First-principles data

When Cr4AuGaC2 (P-6m2) is calculated with r²SCAN, the ΔHf is 0.05 eV atom⁻¹.
We ran rVV10 on a sheet of NbFeSe2 (P21/c) (1 layer) and found that its ΔHf is -0.41 eV atom⁻¹.
We ran MACE-MPA-0+D3(BJ) (machine-learned potential) on BiSbGeO5 (Cm, #8) and found that its ΔHf is -1.65 eV atom⁻¹.
We ran HSE06 on Cs3K2AuAs2 (R-3m, #166) (remark: doubtful: it includes the strain energy of another functional's geometry) and found that its ΔHf is -0.45 eV atom⁻¹.
When ScAlTe3 (R-3, #148) is calculated with SevenNet-l3i5 (machine-learned potential), the ΔHf is -0.78 eV atom⁻¹.
When MnFeB2 (Amm2, #38) is calculated with PBEsol, the ΔHf is -0.51 eV atom⁻¹.
When Pd2Al (I4/mmm, #139) is calculated with r2SCAN+rVV10, the ΔHf is -0.80 eV atom⁻¹.
We ran PBEsol on Zr4Zn3Al (P4/mmm, #123) and found that its ΔHf is -0.33 eV atom⁻¹.
We ran PBEsol on InCu5Ga2 (I4/mmm) and found that its ΔHf is 0.01 eV atom⁻¹.
We ran LDA on As4Se3SBr4 (Cm, #8) and found that its ΔHf is -0.48 eV atom⁻¹.
When V3Al2C (P4132) is calculated with optB88-vdW (remark: doubtful: it includes the strain energy of another functional's geometry), the ΔHf is -0.42 eV atom⁻¹.
When Ta5Nb3C4 (Cm) is calculated with r²SCAN, the ΔHf is -0.69 eV atom⁻¹.